DFT results

When Cu2P7 in C2/m is calculated with r²SCAN, the rms displacement along one axis at 0 K (Cu) is 0.046 Å and the rms displacement along one axis at 0 K (P) is 0.047 Å.
When Na3SbO3 in I-43m is calculated with r²SCAN, the rms displacement along one axis at 0 K (Na) is 0.063 Å, the rms displacement along one axis at 0 K (Sb) is 0.037 Å and the rms displacement along one axis at 0 K (O) is 0.062 Å.
We ran r²SCAN on Ta5As4 in I4/m and found that its rms displacement along one axis at 0 K (Ta) is 0.027 Å and its rms displacement along one axis at 0 K (As) is 0.036 Å.
We ran r²SCAN+rVV10 on Ba2N2I in C2/c and found that its rms displacement along one axis at 0 K (Ba) is 0.040 Å, its rms displacement along one axis at 0 K (N) is 0.063 Å and its rms displacement along one axis at 0 K (I) is 0.044 Å.
We ran r²SCAN+rVV10 on Li2Pt(OH)6 in P-3 and found that its rms displacement along one axis at 0 K (Li) is 0.089 Å, its rms displacement along one axis at 0 K (Pt) is 0.030 Å, its rms displacement along one axis at 0 K (O) is 0.061 Å and its rms displacement along one axis at 0 K (H) is 0.130 Å.
When Co2FeAl in P4/mmm is calculated with r²SCAN, the rms displacement along one axis at 0 K (Co) is 0.037 Å, the rms displacement along one axis at 0 K (Fe) is 0.037 Å and the rms displacement along one axis at 0 K (Al) is 0.046 Å.
We ran r²SCAN+rVV10 on MnPS4 in C2/m and found that its rms displacement along one axis at 0 K (Mn) is 0.040 Å, its rms displacement along one axis at 0 K (P) is 0.049 Å and its rms displacement along one axis at 0 K (S) is 0.048 Å.
We ran r²SCAN+U on Ca3Cr2O7 in Cmc2_1 and found that its rms displacement along one axis at 0 K (Ca) is 0.049 Å, its rms displacement along one axis at 0 K (Cr) is 0.036 Å and its rms displacement along one axis at 0 K (O) is 0.057 Å.